First-principles data

a-InGaZnO (In:Ga:Zn = 2:3:1), O atom (bonded to 2 In and 1 Zn; 3.01 Å from the defect) at an O vacancy holding one H (charge +1; as H on metal; the missing O was bonded to 1 In, 2 Ga and 1 Zn; nearest metals Ga at 1.8 Å, Zn at 2.2 Å, In at 2.4 Å, Ga at 3.1 Å and Zn at 3.5 Å)
functional: DFT (r2SCAN)
remark: such values missed their lab check; a learned potential made the glass; includes a lasting rearrangement of the glass
C_Q (e²qQ/h) of ¹⁷O: 5.25 MHz
EFG tensor asymmetry: 0.51

gas-phase ligand exchange between Ti(N(CH₃)₂)4 and SiH₂I₂ giving Ti(N(CH₃)₂)3I and SiH₂IN(CH₃)₂
functional: PBE0-D3(BJ)//ωB97X-D3(BJ)
remark: not checked against measurements
H(products) − H(reactants) at 298 K: -96.7 kJ mol⁻¹

β-phase Si₃N₄ (0001) surface with areal densities of 6.0 OH/nm² and 6.0 NH/nm², band of the O-H stretch of hydrogen-bonded OH bonded to Si (the lower in wavenumber of 2 such; one mode per cell) at the reacting site after the step O-H* + Hf(NMe2)4 → O-Hf(NMe2)3* + HNMe2, 1.5 nm² per periodic cell
functional: rev-vdW-DF2
remark: not checked against measurements; the product may have lower forms
out-of-plane IR intensity per cell: 6.9 km/mol

alpha-Al₂O₃, vacant O site paired with a C-for-Al substitution, spin-polarized, total moment 1 μB at charge state 0 and 2 μB at charge state -1
functional: DFT (r2SCAN)
remark: it has rearranged away from the named sites; one charge is never the lowest (negative U); the same atoms are lower as another defect; this method missed its lab check
transition level ε(0/-) measured from the VBM: 3.52 eV
transition level ε(0/-) measured down from the CBM: 3.63 eV

wurtzite AlN (space group P63mc), Hf on Al's site next to Si on Al's site, charge -1, spin 1/2, about Cs symmetry, nucleus: Al with 4 N at 1.86 to 1.89 Å, 3.36 Å from the atom with the most spin, mean of 2 alike
functional: PBEsol on HSE06 geometries
²⁷Al quadrupolar coupling constant: -1.95 MHz
Voronoi spin population of the atom: 0.008 electrons

splitting of surface-bound N₂H₄ into 2 surface-bound NH₂ fragments on ruthenium(0001) with a pre-existing chlorine coverage of 5.9 atoms per nm², slab cell with a surface area of 1.02 nm²
functional: rev-vdW-DF2
remark: this method missed its lab check on clean surfaces' barriers; any barrier to entering the layer is left out
transition-state energy relative to the gas-phase reactant: -1.33 eV

HfZrO4 (space group Pc), W on Hf's site next to Y on Hf's site, an ordered alloy, in its lowest form at each charge
functional: hybrid DFT (HSE06)
remark: not checked against measurements
minimum principal component of the elastic dipole tensor, charge state +1, Fermi level at the valence band maximum (positive for expansion): -1.1 eV
P_2 (principal elastic dipole components ordered P_1 ≤ P_2 ≤ P_3, positive = expansive), q = +1, E_F = E_VBM: 3.7 eV
most positive principal value of the elastic dipole tensor for charge state +1, Fermi level pinned at the VBM (positive for an expansive defect): 6.9 eV

HfN (space group Fm-3m), free-standing 2.99 nm thick (111) film, 23 atomic layers, both faces Hf-terminated, 300 K, current along [1-21]
functional: RPBE on rescaled r2SCAN geometries
remark: not checked against measurements; a slightly lower magnetic state may exist
ballistic conductance per width G/W at -0.2 eV relative to the Fermi level: 25.7 G₀/nm
ballistic conductance per width G/W at -0.1 eV relative to the Fermi level: 26.3 G₀/nm
ballistic conductance per width G/W at +0.1 eV relative to the Fermi level: 27.5 G₀/nm
ballistic conductance per width G/W at +0.2 eV relative to the Fermi level: 27.9 G₀/nm

cubic Y₂O₃ (space group Ia3̄), O self-interstitial paired with the O self-interstitial, charge +1, spin 1/2, about C1 symmetry, nucleus: O with 4 Y at 2.22 to 2.35 Å, 2.95 Å from the atom with the most spin
functional: r2SCAN on HSE06 geometries
¹⁷O nuclear quadrupole coupling e²Qq/h: 0.90 MHz
Voronoi spin population of the atom: 0.024 electrons

MgO, Na-for-Mg substitution paired with a N-for-O substitution, charge -1, spin 1/2, about C4v symmetry, nucleus: O with 6 Mg at 2.08 to 2.13 Å, 3.01 Å from the atom with the most spin, mean of 4 alike
functional: DD-PBE0 on HSE06 geometries
a_iso(¹⁷O): 1.77 MHz
electron–nuclear dipolar coupling constant T for ¹⁷O (A∥ = A_iso + 2T): -0.15 MHz
¹⁷O nuclear quadrupole coupling e²Qq/h: 0.34 MHz
Voronoi spin population of the atom: -0.001 electrons

3-layer stack of WSi2N4 in AbBcBbA CaAbAaC AbBcBbA stacking, stacking listed bottom to top, anions in uppercase
functional: optB86b-vdW
remark: not checked against measurements; this method probably binds layers somewhat too strongly
binding energy per interface between layers: 27.48 meV Å⁻²

originally bare GaN(101̄0) in which 2.0 N per nm² were replaced by 3 F apiece, reaction N(surface) + 3/2 F2(g) → 3 F(surface) + 1/2 N2(g), 0.99 nm² slab cell
functional: r2SCAN+rVV10
remark: not checked against measurements
coverage-averaged reaction energy, 0 → this coverage: -11.42 eV

N dangling bond (backed by two Ga and one Al) near the interface of SiO₂ on the polar faces of Al₀.₂₅Ga₀.₇₅N, 0.8 Å into the Al0.25Ga0.75N from interface 2, the N face, (000-1), of Al0.25Ga0.75N against SiO2, total charge 0, reaction: N-H → bare N + H on a nearby anion
functional: RPBE
remark: one path at one site in one model; not checked against measurements
activation barrier in the forward direction: 1.24 eV
backward barrier: 0.18 eV
reaction energy: 1.07 eV

ZnO, Ga-for-Zn substitution paired with an Ag-for-Zn substitution, charge +1, spin 1/2, about C1 symmetry, nucleus: Ag with 4 O at 2.08 to 2.43 Å, part of the defect and with the most spin
functional: r2SCAN on HSE06 geometries
Voronoi spin population of the atom: 0.374 electrons

aqueous cleavage of the Si-Sb bond of SiH2(OH)-SbH2 (a cluster model of antimony-doped silicon) by water (helped by NH3), 1 M etchant, 3 more waters treated explicitly, associative channel
functional: LC-ωPBE-D3(BJ)/SMD//B3LYP-D4
remark: this method missed its lab check; the change with temperature is unreliable
log10(k_Eyring/s⁻¹) per bond at 80 °C with 1 mol/L etchant: 2.9

GeS₂ with an amorphous structure, one HF molecule
functional: r2SCAN on r2SCAN+rVV10 geometries
remark: not checked against measurements; a learned potential made the glass
E(host + gas) − E(host) − E(free gas) at the most stable site (median of 5 cells): -0.36 eV

Rh(PF3) adsorbed on Al/Rh-terminated RhAl(110) precovered with 11.9 Al per nm², 1.01 nm² cell
functional: optB88-vdW//rev-vdW-DF2
remark: the same calculation in rev-vdW-DF2 missed its lab check on clean surfaces
E_f (vs. Rh(s), HF(g), PH₃(g), H₂(g)): -4.41 eV
ΔE_ads relative to the clean surface (positive = weaker adsorption): -2.02 eV

Al₂O₃ on In₃GaZn₂O₈ (both amorphous), Al atom (bonded to 5 O at 1.75 to 1.91 Å; 2.3 Å from the defect's centre; 5.3 Å into the amorphous Al2O3 from the interface) at interstitial H (charge +1; 3.6 Å into the amorphous Al2O3 from the interface) in a stack
functional: r2SCAN ΔSCF on HSE06 geometries
remark: atoms' shifts narrowly missed their lab check; one small model of the interface; includes a wider rearrangement of the stack; the frozen core made Al's shifts 12% off in test molecules
Al 2p binding energy shift with respect to the same atom without the defect: 0.88 eV

amorphous Ga-Zn-O with Ga:Zn = 1:1, O atom (neighbours Ga at 1.85 Å (which has 4 O), Ga at 1.91 Å (4 O), Zn at 2.11 Å (4 O); 1.55 Å from the defect) at an O vacancy (charge +2; the missing O was bonded to 2 Ga and 2 Zn; nearest metals Ga at 1.8 Å, Ga at 2.0 Å, Zn at 2.1 Å, Zn at 2.6 Å and Zn at 3.4 Å), spectral broadening 1 eV, measured ZnO peak used as the energy calibration standard
functional: r2SCAN with a full core hole
remark: such values missed their lab check; a learned potential made the glass
photon energy at which the O K-edge absorption cross section first reaches 0.25 Mb: 532.47 eV
center of mass of the O K-edge XAS spectrum between 528 and 548 eV: 538.37 eV
location of the 1st of 3 maxima in the O K-edge absorption cross-section: 534.1 eV
O K-edge absorption peak energy (2nd of 3 peaks): 542.0 eV
O K-edge absorption peak energy (3rd of 3 peaks): 546.3 eV

O2 adsorbed on Al-terminated NiAl(100)
functional: r2SCAN+rVV10//rev-vdW-DF2
remark: the same calculation in rev-vdW-DF2 missed its lab check; some starts fell apart, so it may be short-lived
adsorption energy, with more negative values meaning stronger binding: -3.92 eV
formation energy relative to H₂O(g) and H₂(g): 1.04 eV

4H-SiC (space group P63mc), Al on Si's site next to Cl on C's site, 4H polytype, charge -1, spin 1/2, on the hexagonal site of C and the quasi-cubic site of Si, about C1 symmetry, nucleus: Si with 3 C at 1.83 to 1.84 Å, 1 Cl at 2.47 Å and 1 Si at 2.63 Å, with the most spin
functional: hybrid DFT (HSE06)
Voronoi spin population of the atom: 0.324 electrons
s-orbital spin population in the atom's PAW sphere: 0.016 electrons
net p-electron spin within the atom's projector augmented-wave sphere: 0.132 electrons
integrated d spin density inside the atomic PAW sphere: 0.017 electrons

HfB₂ (space group P6/mmm), Zn-for-Hf substitution
functional: PBEsol on r2SCAN geometries
remark: not checked against measurements; may not be converged with the cell's size
dissolution energy of Zn with elemental bulk Zn and Hf as reference states: 4.73 eV

bare α-quartz SiO2(0001), closed by siloxane bridges, etch step (*O)3SiF + H2O(g) → (*O)2SiF(OH) + *OH (H2O breaking the Si-O back bond; once the site has reacted with 1 HF), 1.44 nm² cell
functional: HSE06-D3(BJ)//r2SCAN+rVV10 with a CCSD(T) cluster correction
remark: not checked against measurements
E_ads = E(surface + reactant) − E(surface) − E(reactant): -0.24 eV
energy change on forming the product from the separated reactants: 0.20 eV

monoclinic HfO₂ (space group P2₁/c), Ti-for-Hf substitution paired with a Ba-for-Hf substitution, charge -3, spin 1/2, about C1 symmetry, nucleus: Hf with 7 O at 2.06 to 2.21 Å, 3.2 Å from the atom with the most spin
functional: DD-PBE0 on HSE06 geometries
remark: hardly checked against measurements for such a metal; the isotropic part lacks core polarization
¹⁷⁷Hf Fermi contact hyperfine interaction: 16.8 MHz
axial part (A∥ − A_iso)/2 of the ¹⁷⁷Hf hyperfine tensor: 0.30 MHz